Calculated properties

CaMg2F6 (010) in C2/m, No. 12, CaMg2F6 termination above CaMg2F6 / r2SCAN meta-GGA / outward displacement of the outermost Mg atoms relative to the slab centre: -0.03 Å / outward displacement of the outermost Ca atoms relative to the slab centre: -0.27 Å
wurtzite beryllium monoxide in P6_3mc, No. 186, interstitial In (In_{i}) diffusion, +1 charge state / HSE06 hybrid DFT / energy barrier for three-dimensional migration: 2.30 eV
CdIn4P4Se in R3m, F on Se's site / HSE06 hybrid DFT (remark: further charges may be stable) / E(+/−) - E_VBM: 1.21 eV / E_CBM - E(+/−): 0.04 eV
ZrRhZn (130) in Cmcm, No. 63, Rh termination above Zr / r2SCAN meta-GGA / outward displacement of the outermost Rh atoms relative to the slab centre: -0.25 Å